First-principles data

- reaction Mo(PhEt)2* → Mo(PhEt)* + PhEt* on Mo(111), PhEt: ethylbenzene: harmonic transition-state theory on r2SCAN+rVV10//rev-vdW-DF2 (remark: the same calculation in rev-vdW-DF2 missed its lab check on barriers) log10 of the backward rate constant in s⁻¹ (300 °C, per site at unit coverages) -19.1, log10 of the reaction probability per collision from the gas (300 °C) 0.0